[r2SCAN] Ti2In2N (space group R-3m), (11-20) face, 9.4 Å thick film: calculated band gap = 0.00 eV